Simulation summary

compound & symmetry & system & functional & result \\
\hline
orthorhombic TiVB2 & Pmma & - & PBEsol & shear modulus of elasticity 213 GPa; elastic modulus 497 GPa \\
monoclinic LiAlW2Si3N8 & Pm & temperature: 300 & HSE06 & lattice thermal conductivity along the most conductive direction at 300 K from the Boltzmann transport equation with HSE06 169.73 W/(m·K); average isotopically pure lattice thermal conductivity at 300 K (BTE, HSE06) 114.02 W/(m·K); proportion of heat-carrying phonon scattering due to 4-phonon interactions at 300 K (Peierls-Boltzmann equation, HSE06 hybrid functional) 2.6 %; MFP below which phonons contribute 50% of κ_lat at 300 K (HSE06, BTE) 226.3 nm; lattice thermal conductivity along the a axis at 300 K from the Boltzmann transport equation with HSE06 148.91 W/(m·K); b-axis lattice thermal conductivity at 300 K (HSE06, phonon BTE) 169.73 W/(m·K) \\